Simulation summary

- non-crystalline Ga-Zn oxide of metal composition Ga:Zn = 5:1, O atom (bonded to 3 Ga; 3.12 Å from the defect) at interstitial H (charge -1; as a hydroxyl; nearest metals Ga at 2.3 Å, Ga at 2.4 Å, Ga at 2.6 Å, Ga at 2.7 Å and Zn at 3.1 Å): r2SCAN meta-GGA (remark: such values missed their lab check; a learned potential made the glass; metals trap two of the electrons) quadrupole coupling C_Q of ¹⁷O 5.41 MHz, field-gradient asymmetry η 0.40
- non-crystalline In-Zn oxide of metal composition In:Zn = 1:2, O atom (bonded to 1 In and 2 Zn; to 1 In and 3 Zn without the defect; 2.81 Å from the defect) at an O vacancy holding one H (charge +1; as H on metal; the missing O was bonded to 1 In and 3 Zn; nearest metals Zn at 1.9 Å, Zn at 2.0 Å, In at 2.3 Å, Zn at 2.6 Å and Zn at 3.4 Å): r2SCAN meta-GGA (remark: such values missed their lab check; a learned potential made the glass) quadrupole coupling C_Q of ¹⁷O -1.68 MHz, field-gradient asymmetry η 0.53
- amorphous oxide with a metal composition of In:Ga:Zn = 4:1:1, O atom (bonded to 3 In; to 3 In and 1 Zn without the defect; 2.78 Å from the defect) at an O vacancy with one H 2.9 Å away (charge -1; as H on metal; the missing O was bonded to 3 In and 1 Zn; the metals nearest to the vacant site are In at 1.9 Å, In at 2.1 Å, Zn at 2.2 Å, In at 2.2 Å and In at 3.6 Å): r2SCAN meta-GGA (remark: such values missed their lab check; a learned potential made the glass; it may ionize in a larger cell; metals trap two of the electrons, and in HSE06 such forms are almost never as stable as charge +1) quadrupole coupling C_Q of ¹⁷O 4.49 MHz, field-gradient asymmetry η 0.67
- amorphous oxide with a metal composition of In:Ga:Zn = 2:1:3, O atom (bonded to 1 In and 3 Zn; 3.44 Å from the defect) at an O vacancy holding one H (charge -1; as H on metal; the missing O was bonded to 2 In and 2 Zn; nearest metals Zn at 1.7 Å, In at 1.8 Å, Zn at 2.0 Å, In at 2.4 Å and In at 3.5 Å): r2SCAN meta-GGA (remark: such values missed their lab check; a learned potential made the glass; it may ionize in a larger cell; metals trap two of the electrons, and in HSE06 such forms are almost never as stable as charge +1) quadrupole coupling C_Q of ¹⁷O -2.60 MHz, field-gradient asymmetry η 0.48